First-principles data

1T-vanadium disulfide was studied in r2SCAN+D3(BJ), where its lattice constant a equals 3.246 Å and its lattice constant c equals 5.701 Å. As measured, it has a = 3.29, c = 5.66 Å (octahedral, metal-rich sample).
Within r²SCAN, Al substituting for Hg in HgGa2S2Se2 [C2] (1 in 5) is found to have a lattice constant a of 7.945 Å, a lattice constant b of 10.57 Å, a lattice constant c of 5.648 Å, a mean distance from the doped site to its 4 nearest neighbours of 2.367 Å and a change in volume per atom of -0.125 %.
Sc substituting for Ba in cubic BaZrO3 [Pm-3m] (1 in 8) was studied in PBEsol, where its lattice constant a equals 4.178 Å and its change in volume per atom equals -0.181 %.
Within PBEsol, HfAu4Hg [C2/m] is found to have a lattice constant a of 9.239 Å, a lattice constant b of 3.689 Å, a lattice constant c of 6.823 Å, a density of 17.69 g/cm³, a mean distance to the nearest neighbour of 2.859 Å and a β of the conventional cell of 109.6 °.